| Formula | System | Method | Remark | Result |
|---|---|---|---|---|
| a-Ta2O5 with a surface OH coverage of 4.7 per nm² | reaction O-H* + MoF6 → O-MoF5* + HF, 1.27 nm² surface unit cell, gas-phase pressure of 10 Pa | transition-state theory on optB88-vdW//r2SCAN+rVV10 | r2SCAN+rVV10 missed its lab check on sticking probabilities; a lower path may exist; a proton moves first, over the path's highest saddle; includes a surface proton's move; one patch of a glass that a learned potential made; other bonds change too; the slab has a lower form | Arrhenius activation energy at 250 °C, relative to the adsorbed state 0.05 eV; log10(k/s⁻¹) from the adsorbed state at 250 °C 12.6 |
| a-SiO2 with a surface OH coverage of 4.1 per nm² | reaction O-H* + Ru(acac)2(CO)2 → O-Ru(acac)(CO)2* + Hacac (Ru(acac)2(CO)2 = bis(acetylacetonato)dicarbonylruthenium) at a full inhibitor layer of bis(dimethylamino)dimethylsilane (bound by SiMe2(NMe2)2 + H* → SiC4H12N* + C2H7N; 2.1 per nm²), less one molecule per cell,, 1.45 nm² surface unit cell, gas-phase pressure of 10 Pa | transition-state theory on ωB97M-V//r2SCAN+rVV10 | not checked against measurements; one patch of a glass that a learned potential made; the reference layer relaxed to a lower form; the slab has a lower form; with estimated vibrations | Arrhenius activation energy at 250 °C, relative to the adsorbed state 1.79 eV; log10(k/s⁻¹) from the adsorbed state at 250 °C -5.6; base-10 logarithm of the reverse rate coefficient in s⁻¹ at 250 °C 7.1; Arrhenius activation energy for desorption of the gaseous product at 250 °C 0.82 eV; log10(k_des/s⁻¹) of the gaseous product at 250 °C 11.0; log10 of the reactive sticking probability at 250 °C -12.7 |
| clean tungsten (110) surface | reaction [C4H9O3P]H* + MoO2Cl2 → [C4H9O3P]MoOCl2(OH)* at a full inhibitor layer of butylphosphonic acid (bound by BuPO3H2 → PC4H10O3* + ½ H2; 5.4 per nm²), less one molecule per cell,, 1.48 nm² surface unit cell, gas-phase pressure of 10 Pa | transition-state theory on rev-vdW-DF2//r2SCAN+rVV10 | not checked against measurements; from a constrained structure, not a true saddle; its electronic state is in doubt; the adsorbed precursor is ionized, so this holds only at about one per cell; the reference layer relaxed to a lower form; the top may be a constrained point on the way into the layer; with estimated vibrations | Arrhenius activation energy at 400 °C, relative to the adsorbed state 0.57 eV; log10(k/s⁻¹) from the adsorbed state at 400 °C 7.9 |
| clean ruthenium (0001) surface | reaction [C6H4N3]H* + Hf(NMe2)4 → [C6H4N3]Hf(NMe2)3* + HNMe2 (Hf(NMe2)4 = tetrakis(dimethylamido)hafnium) at a full inhibitor layer of benzotriazole (bound by benzotriazole → C6H5N3*; 1.9 per nm²), 1.57 nm² surface unit cell, gas-phase pressure of 10 Pa | transition-state theory on optB88-vdW//r2SCAN+rVV10 | not checked against measurements; a higher saddle may lie on the way; with estimated vibrations | Arrhenius activation energy at 250 °C, relative to the adsorbed state 0.47 eV; log10(k/s⁻¹) from the adsorbed state at 250 °C 8.6; base-10 logarithm of the reverse rate coefficient in s⁻¹ at 250 °C 6.9; log10 of the reactive sticking probability at 250 °C -1.7 |
| clean copper (111) surface | reaction HfI4 → HfI3* + I* at a full inhibitor layer of acetic acid (bound by AcOH → C2H3O2* + ½ H2; 6.7 per nm²), less one molecule per cell,, 1.48 nm² surface unit cell, gas-phase pressure of 10 Pa | transition-state theory on optB88-vdW//r2SCAN+rVV10 | not checked against measurements; from a constrained structure, not a true saddle; the inhibitors move aside, over an unknown barrier; the top may be a constrained point on the way into the layer; with estimated vibrations | Arrhenius activation energy at 250 °C, relative to the adsorbed state 0.88 eV; log10(k/s⁻¹) from the adsorbed state at 250 °C 5.6; base-10 logarithm of the reverse rate coefficient in s⁻¹ at 250 °C -11.5; log10 of the reactive sticking probability at 250 °C -5.1 |
| amorphous Si3N4 with surface densities of 4.3 NH2 and 4.3 NH per nm² | reaction N-H* + Ru(tmm)(CO)3 → N-Ru(CO)3(tmm·H)* (Ru(tmm)(CO)3 = tricarbonyl(trimethylenemethane)ruthenium) at a full inhibitor layer of dichlorodimethylsilane (bound by SiMe2Cl2 + H* → SiC2H6Cl* + HCl; 2.6 per nm²), 1.16 nm² surface unit cell, gas-phase pressure of 10 Pa | transition-state theory on rev-vdW-DF2//r2SCAN+rVV10 | not checked against measurements; from a constrained structure, not a true saddle; its edge-sharing tetrahedra may be unusually reactive; one patch of a glass that a learned potential made; the slab has a lower form; with estimated vibrations | Arrhenius activation energy at 250 °C, relative to the adsorbed state 2.70 eV; log10(k/s⁻¹) from the adsorbed state at 250 °C -12.8; base-10 logarithm of the reverse rate coefficient in s⁻¹ at 250 °C 12.3; log10 of the one-way (forward) rate per site in s⁻¹ at 250 °C, with no reverse reaction -22.5 |
| a-Al2O3 with a surface OH coverage of 7.2 per nm² | reaction [C2H5O]* + Hf(NMe2)4 → NMe2* + [C2H5O]Hf(NMe2)3 (Hf(NMe2)4 = tetrakis(dimethylamido)hafnium) at a full inhibitor layer of ethanol (bound by EtOH + OH* → C2H5O* + H2O; 5.4 per nm²), less one molecule per cell,, 1.11 nm² surface unit cell, gas-phase pressure of 10 Pa | transition-state theory on rev-vdW-DF2//r2SCAN+rVV10 | not checked against measurements; from a constrained structure, not a true saddle; one patch of a glass that a learned potential made; the slab has a lower form; with estimated vibrations | Arrhenius activation energy at 250 °C, relative to the adsorbed state 1.28 eV; log10(k/s⁻¹) from the adsorbed state at 250 °C -2.4; base-10 logarithm of the reverse rate coefficient in s⁻¹ at 250 °C 2.3; log10 of the reactive sticking probability at 250 °C -15.2 |
| pristine (100) surface of TiN | reaction SiH2I2 → SiH2I* + I* at a full inhibitor layer of aniline (bound by aniline → C6H6N* + ½ H2; 4.5 per nm²), 1.78 nm² surface unit cell, gas-phase pressure of 10 Pa | transition-state theory on rev-vdW-DF2//r2SCAN+rVV10 | not checked against measurements; from a constrained structure, not a true saddle; the top may be a constrained point on the way into the layer; with estimated vibrations | Arrhenius activation energy at 400 °C, relative to the adsorbed state 1.25 eV; log10(k/s⁻¹) from the adsorbed state at 400 °C 4.0; base-10 logarithm of the reverse rate coefficient in s⁻¹ at 400 °C 9.8; log10 of the one-way (forward) rate per site in s⁻¹ at 400 °C, with no reverse reaction -7.4 |
| a-HfO2 with a surface OH coverage of 6.7 per nm² | reaction O-H* + Ru(EtCp)2 → O-Ru(EtCp)* + EtCpH (Ru(EtCp)2 = bis(ethylcyclopentadienyl)ruthenium) at a full inhibitor layer of acetylacetone (enol) (bound by Hacac + OH* → C5H7O2* + H2O; 3.3 per nm²), 1.19 nm² surface unit cell, gas-phase pressure of 10 Pa | transition-state theory on rev-vdW-DF2//r2SCAN+rVV10 | not checked against measurements; a higher saddle may lie on the way; a surface atom is drawn up, over an unknown barrier; an unconfirmed saddle; crowded by its periodic images; one patch of a glass that a learned potential made; with estimated vibrations | Arrhenius activation energy at 250 °C, relative to the adsorbed state 4.14 eV; log10(k/s⁻¹) from the adsorbed state at 250 °C -27.4 |
| a-TiO2 with a surface OH coverage of 4.1 per nm² | reaction [C4H10O3P]H* + HfCl4 → [C4H10O3P]HfCl3* + HCl at a full inhibitor layer of butylphosphonic acid (bound by BuPO3H2 + OH* → PC4H10O3* + H2O; 3.4 per nm²), less one molecule per cell,, 1.46 nm² surface unit cell, gas-phase pressure of 10 Pa | transition-state theory on HSE06-D3(BJ)//r2SCAN+rVV10 | not checked against measurements; an unconfirmed saddle; one patch of a glass that a learned potential made; the reference layer relaxed to a lower form; with estimated vibrations | Arrhenius activation energy at 250 °C, relative to the adsorbed state 0.67 eV; log10(k/s⁻¹) from the adsorbed state at 250 °C 6.6; base-10 logarithm of the reverse rate coefficient in s⁻¹ at 250 °C 11.7; log10 of the reactive sticking probability at 250 °C 0.0 |
| amorphous WO3 with 4.1 OH/nm² (model of the native oxide on W) | reaction [C4H12NSi]H* + Hf(NMe2)4 → [C4H12NSi]Hf(NMe2)3* + HNMe2 (Hf(NMe2)4 = tetrakis(dimethylamido)hafnium) at a full inhibitor layer of bis(dimethylamino)dimethylsilane (bound by SiMe2(NMe2)2 + 2 H* → SiC4H13N* + C2H7N; 2.0 per nm²), 1.46 nm² surface unit cell, gas-phase pressure of 10 Pa | transition-state theory on r2SCAN+rVV10 | not checked against measurements; a structure isn't fully relaxed; from a constrained structure, not a true saddle; one patch of a glass that a learned potential made; the reference layer relaxed to a lower form; with estimated vibrations | Arrhenius activation energy at 250 °C, relative to the adsorbed state 1.38 eV; base-10 logarithm of the Arrhenius A factor for reaction from the adsorbed precursor state in s⁻¹ at 250 °C 9.6; log10(k/s⁻¹) from the adsorbed state at 250 °C -3.8 |
| clean platinum (111) surface | reaction [C4H9S]* + MoO2Cl2 → Cl* + [C4H9S]MoO2Cl at a full inhibitor layer of butanethiol (bound by BuSH → C4H9S* + ½ H2; 5.4 per nm²), less one molecule per cell,, 1.67 nm² surface unit cell, gas-phase pressure of 10 Pa | transition-state theory on optB88-vdW//r2SCAN+rVV10 | not checked against measurements; from a constrained structure, not a true saddle; the adsorbed precursor is ionized, so this holds only at about one per cell; the products lie above the transition state; the top may be a constrained point on the way into the layer; with estimated vibrations | Arrhenius activation energy at 400 °C, relative to the adsorbed state 1.06 eV; log10(k/s⁻¹) from the adsorbed state at 400 °C 4.2 |
| Si(100)-(2×1):H with one H per dimer atom | reaction Si-H* + MoCl5 → Si-MoCl4* + HCl, 1.18 nm² surface unit cell, gas-phase pressure of 10 Pa | transition-state theory on optB88-vdW//r2SCAN+rVV10 | r2SCAN+rVV10 missed its lab check on sticking probabilities; with estimated vibrations | Arrhenius activation energy at 250 °C, relative to the adsorbed state 0.79 eV; log10(k/s⁻¹) from the adsorbed state at 250 °C 4.8; base-10 logarithm of the reverse rate coefficient in s⁻¹ at 250 °C 8.1; log10 of the reactive sticking probability at 250 °C -4.1 |
| bare Mo(110) | reaction WF6 → WF5* + F*, 1.12 nm² cell, gas at 10 Pa | transition-state theory on optB88-vdW//r2SCAN+rVV10 | r2SCAN+rVV10 missed its lab check on sticking probabilities; a higher saddle may lie on the way; a lower path may exist; the adsorbed molecule has a nearly broken bond | Arrhenius activation energy at 250 °C, relative to the adsorbed state 0.57 eV; log10(k/s⁻¹) from the adsorbed state at 250 °C 7.2; log10 of the one-way (forward) rate per site in s⁻¹ at 250 °C, with no reverse reaction 4.1 |
| bare (001) face of TiSi2 in the C54 structure (Strukturbericht notation) | reaction HfCl4 → HfCl3* + Cl* at a full inhibitor layer of butylphosphonic acid (bound by BuPO3H2 → PC4H10O3* + H*; 3.8 per nm²), less one molecule per cell,, 1.57 nm² surface unit cell, gas-phase pressure of 10 Pa | transition-state theory on optB88-vdW//r2SCAN+rVV10 | not checked against measurements; an unconfirmed saddle; other bonds change too; the slab has a lower form; with estimated vibrations | Arrhenius activation energy at 250 °C, relative to the adsorbed state 0.43 eV; log10(k/s⁻¹) from the adsorbed state at 250 °C 9.0; base-10 logarithm of the reverse rate coefficient in s⁻¹ at 250 °C 12.3; log10 of the one-way (forward) rate per site in s⁻¹ at 250 °C, with no reverse reaction 4.1 |
| Cu2O(100) with 5.6 bridging OH per 100 Å² (model for the native oxide on copper) | reaction O-H* + HfCl4 → O-HfCl3* + HCl at a full inhibitor layer of acetylacetone (enol) (bound by Hacac + OH* → C5H7O2* + H2O; 2.8 per nm²), 1.43 nm² surface unit cell, gas-phase pressure of 10 Pa | transition-state theory on rev-vdW-DF2//r2SCAN+rVV10 | not checked against measurements; with estimated vibrations | Arrhenius activation energy at 250 °C, relative to the adsorbed state 1.07 eV; log10(k/s⁻¹) from the adsorbed state at 250 °C 1.7; base-10 logarithm of the reverse rate coefficient in s⁻¹ at 250 °C 11.2; log10 of the reactive sticking probability at 250 °C -13.1 |